{"formula": "C-doped tetragonal (P42/nmc) ZrO₂ with C on 1.56% of anion sites and charge-compensating O vacancies on 1.56% of O sites", "case": "stress-free, Zr32CO62 cell", "xc": "HSE06 on r2SCAN+rVV10 geometries", "remark": "not checked against measurements", "theoretical energy band gap (counting any defect levels) [eV]": 3.85}
{"formula": "anatase TiO2 with 4 V for Ti and 1 Ti vacancy in 16 formula units", "case": "lowest arrangement found, stress-free, space group C2", "xc": "DD-PBE0 on r2SCAN+rVV10 geometries", "remark": "not checked against measurements", "theoretical energy band gap [eV]": 3.11}
{"formula": "polar orthorhombic (Pca21) Hf₀.₅Zr₀.₅O₂ with Y on 6.25% of the cation sites and H on 3.12% of the anion sites", "case": "stress-free, one quasi-random Hf15Zr15Y2O62H2 cell, uniform polarization reversal with the polar and spacer layers swapping roles", "xc": "HSE06 on r2SCAN+rVV10 geometries", "remark": "the band's highest image may be no saddle; another path to the same state is lower", "theoretical energy band gap (at the transition state) [eV]": 5.99}
{"formula": "vacancy-compensated La-doped rocksalt ZnO (La on 8.33% and vacancies on 4.17% of all cation sites)", "case": "stress-free, one quasi-random Zn42La4O48 cell", "xc": "HSE06 on r2SCAN+rVV10 geometries", "remark": "this method missed its lab check", "theoretical energy band gap (counting any defect levels) [eV]": 3.06}
{"formula": "perovskite SrZrO₃ with 4 Zr replaced by Sn in a supercell of 8 formula units", "case": "one quasi-random cell, stress-free, space group P-1", "xc": "DD-PBE0 on r2SCAN+rVV10 geometries", "remark": "not checked against measurements", "theoretical energy band gap [eV]": 5.53}
{"formula": "rutile cell of 16 TiO₂ formula units with 1 Ti replaced with Zn and 2 H inserted interstitially", "case": "lowest arrangement found, stress-free, space group P-1", "xc": "HSE06 on r2SCAN+rVV10 geometries", "remark": "not checked against measurements; the rutile cell can't hold a distortion that may lower it", "theoretical energy band gap [eV]": 3.61}
{"formula": "cation-deficient wurtzite Zn₀.₆₇Mg₀.₃₃O with 2.08% of cation sites vacant to compensate In on 4.17% of cation sites", "case": "stress-free, one quasi-random Zn29Mg16In2O48 cell, lowest unconstrained path found for polarization reversal in 48 formula units", "xc": "HSE06 on r2SCAN+rVV10 geometries", "theoretical energy band gap (at the transition state) [eV]": 3.16}
{"formula": "Pca2₁ Hf₀.₅Zr₀.₅O₂ with Al on 6.25% and W on 3.12% of the cation sites", "case": "stress-free, one quasi-random Zr15Hf14Al2WO64 cell, lowest unconstrained path found for polarization reversal in 32 formula units", "xc": "HSE06 on r2SCAN+rVV10 geometries", "remark": "the saddle is unconfirmed", "theoretical energy band gap (at the transition state) [eV]": 4.18}
{"formula": "Sr-doped t-Hf₀.₅Zr₀.₅O₂ (P42/nmc) with 3.12% cation substitution, 1.56% charge-compensating and 3.12% uncompensated O vacancies per O site", "case": "stress-free, one quasi-random Zr16Hf15SrO61 cell", "xc": "DFT (PBEsol)", "remark": "not checked against measurements; the tetragonal cell is distorted, and is tetragonal only on average", "theoretical energy band gap (counting any defect levels) [eV]": 1.16}
{"formula": "Pca2₁ ZrO₂ with 6.25% In on cation sites, compensated by vacancies on 1.56% of O sites", "case": "clamped to the polar phase's (111) plane at 0% biaxial strain, in its own lowest orientation, one quasi-random Zr30In2O63 cell", "xc": "HSE06 on r2SCAN+rVV10 geometries", "remark": "not checked against measurements", "theoretical energy band gap (counting any defect levels) [eV]": 4.96}
{"formula": "gallium and vanadium co-doped tetragonal-phase Hf₀.₅Zr₀.₅O₂ (P42/nmc), at 9.38% and 9.38% of cation sites, respectively", "case": "stress-free, one quasi-random Hf13Zr13Ga3V3O64 cell", "xc": "HSE06 on r2SCAN+rVV10 geometries", "remark": "not checked against measurements; the tetragonal cell is distorted, and is tetragonal only on average", "theoretical energy band gap (counting any defect levels) [eV]": 3.71}
{"formula": "B3-type AlN with cation-site occupancies of 8.33% Sr and 8.33% Zr", "case": "stress-free, one quasi-random Al40Sr4Zr4N48 cell", "xc": "DFT (PBEsol)", "remark": "the same calculation in HSE06 missed its lab check", "theoretical energy band gap (counting any defect levels) [eV]": 1.88}